First-principles data

crystal & symmetry & system & theory & result \\
\hline
Cd3Zn3S2Se4 & P3m1 & uniaxially strained by -1.6% along [1-100] & M06-SX & calculated smallest direct gap 1.824 eV \\
CsSr2O6I & R-3 & - & PBEsol+D3(BJ) & electron effective mass 0.57 m_e \\
MgHf3N4 & Pm-3m & - & r2SCAN & formation energy -1.93 eV/atom \\
CuAl4 & R-3m & - & r2SCAN & resistivity from phonons at 300 K (in the basal plane) 4.846 μΩ cm; resistivity from phonons at 300 K (along c) 5.548 μΩ cm; electron-phonon coupling constant λ 0.391; electrons' mean free path at 300 K 17.69 nm \\
NaLiBe2Sb2 & P-3m1 & - & MACE-MPA-0 (machine-learned potential) & bulk modulus 46 GPa \\
In2GaAl2As5 & I-4m2 & on the lattice of In2GaAl2P5 & evGW@r2SCAN & calculated band gap 1.69 eV \\
Pb2HfTiO6 & Imm2 & - & PBEsol & longest distance from O to its first shell of neighbours 2.106 Å \\
AlSnSbTe4 & R3m & - & optPBE-vdW & density of states within about 0.2 eV of the Fermi level 0.074 states/eV per atom \\